Computed values

DyMn6Sn6(10-11) in P6/mmm, terminated by 2 Sn over 3 Mn | DFT-r2SCAN | directionally averaged tensile surface stress: 0.9 N/m
TiSb2 in I4/mcm, neutral Sb monovacancy (V_Sb), Sb-rich | DFT-r2SCAN | ΔE_f: 2.18 eV
Sr2Ge3O8 in C2/m, O monovacancy (V_O), site 8j at 0.09 0.22 0.88 | r2SCAN with HSE06 band edges (remark: further charges may be stable) | E(2+/0) - E_VBM: 2.76 eV | E_CBM - E(2+/0): 1.91 eV
ZnTe0.889S0.111 in F-43m, chemically disordered alloy | r2SCAN+rVV10 | enthalpy of formation: -0.56 eV atom⁻¹
In2GeS4 in Pnma, Pr on In's site, site 4c at 0.07 0.25 0.1, in the growth that favours it most | r2SCAN with HSE06 band edges | formation energy at the VBM for charge state 0: 0.88 eV
Ge2SeS in Pmc21, Se monovacancy (V_Se), in the growth that favours it most | r2SCAN+rVV10 with HSE06 band edges | formation energy (E_F = E_g/2): 1.73 eV
RbSm(CO3)2(001) in C2/c, terminated by O over O and O, from the bulk band edges | DFT-HSE06 (remark: 4f levels left out) | electron affinity χ: 1.46 eV
Co2O(PO4) in I41/amd, (103) face, terminated by O over Co and O and, on the other side, terminated by O over O | DFT-r2SCAN | averaged surface energy E_surf: 1.11 J m⁻² | mean direction-averaged surface stress (tensile positive): 1.8 N/m
alpha-BeO, Be-site B complexed with an O monovacancy (B_Be–V_O) | DFT-HSE06 (remark: B_Be–v_O(-5) can rearrange into a lower defect; B_Be–v_O(-5) is lower with its parts further apart; some electrons of B_Be–v_O(-5) may be the host's own; B_Be–v_O(-5) may not be converged; B_Be–v_O can rearrange into a lower defect) | μ_spin(q = -5): 0 μ_B
4H-SiC, Si-site Sc complexed with a C monovacancy (Sc_Si–V_C) | DFT-HSE06 | pairing energy (Fermi energy at the valence band edge, energy released on pairing): 2.05 eV | pairing energy (Fermi energy at mid-gap, energy released on pairing): 2.56 eV | pairing energy (Fermi energy at the conduction band edge, energy released on pairing): 1.99 eV | pairing energy (neutral pair from neutral constituents, energy released on pairing): 3.93 eV
La0.25Y0.75ScO3 in Pnma, chemically disordered alloy | DFT-HSE06 | theoretical band gap including spin-orbit coupling: 6.08 eV | theoretical band-gap bowing: 0.61 eV
LaPtSn3(001) in Cmmm, terminated by a half-occupied layer of LaSn over PtSn2 | DFT-r2SCAN | surface formation energy: 1.03 J m⁻²
ZnGa3ON3 in P1, Mg on Ga's site, site 1a at 0.15 0.32 0.76, in equilibrium with the phases into which the crystal would decompose | r2SCAN with HSE06 band edges (remark: further charges may be stable) | formation energy at the VBM for charge state 0: 3.32 eV | formation energy at the VBM for charge state -1: 3.69 eV
CrIrBr6 in C2 | r2SCAN+U+rVV10 | d_NN(Ir–Br): 2.49 Å | d_NN(Cr–Br): 2.51 Å
Be2Si2As3P in C2, As on P's site, in the growth that favours it most | r2SCAN with HSE06 band edges | formation energy (E_F = E_g/2): -0.01 eV
cubic Sc2O3 in Ia-3, H interstitial defect complexed with a H interstitial defect (H_i–H_i) | DFT-HSE06 | metastable E(-/2-) - E_VBM: 2.31 eV | metastable E_CBM - E(-/2-): 3.38 eV
ZrMo2O8 in C2/m, Co on Zr's site | r2SCAN+rVV10 with HSE06 band edges (remark: further charges may be stable) | FWHM at 300 K of the luminescence from hole capture by a centre of charge -2: 0.55 eV
VRuAs in F-43m, vanadium monovacancy (v_V), in the growth that favours it most | r2SCAN with HSE06 band edges | formation energy at the VBM for charge state +3: 1.10 eV | formation energy at the VBM for charge state +2: 0.84 eV | formation energy at the VBM for charge state +1: 0.61 eV | formation energy at the VBM for charge state -1: 2.35 eV
Cd4Te3S in Pmn21, (100) surface, ending in Cd2TeS over Cd, from the bulk band edges | DFT-HSE06 | electron affinity χ: 4.17 eV
Rb3CrF7 in P4/mbm, (100) surface, ending in Rb over F | r2SCAN+U | change in distance of the outermost Rb atoms from the slab midplane on relaxation: -0.14 Å
bixbyite In2O3, O-site C complexed with In-site Ge (C_O–Ge_In) | PBE0 (remark: the host may rearrange around C_O–Ge_In(+5); C_O–Ge_In(+5) may not be converged) | E(5+/3+) - E_VBM: 1.93 eV
Zr0.1Hf0.9O2 in P21/c, chemically disordered alloy | DFT-r2SCAN | alloy formation energy relative to the end members: 0.2 meV/atom | interaction parameter of mixing Ω_mix: 0.006 eV per shared site | theoretical density: 9.66 g/cm³ | deviation from Vegard's law, (V − V_Vegard)/V_Vegard: 0.0 %
Ba2CaUO6 in C2/m, Ca-on-U antisite (Ca_U) | DFT-HSE06 | E(-/2-) - E_VBM: 1.71 eV | E_CBM - E(-/2-): 2.40 eV | E(2-/4-) - E_VBM: 2.19 eV | E_CBM - E(2-/4-): 1.92 eV
Ba5Se4S in Immm, Ba-site La (La_Ba), site 4i at 0 0 0.4, in the growth that favours it most | r2SCAN+rVV10 with HSE06 band edges | formation energy (E_F = E_g/2): -0.86 eV